Calculated properties

DFT-HSE06 predicts that a (110) film of Ti3W2Zn (thickness ~9 Å, Zr replacing the outermost Ti atoms) has a work function of 4.29 eV.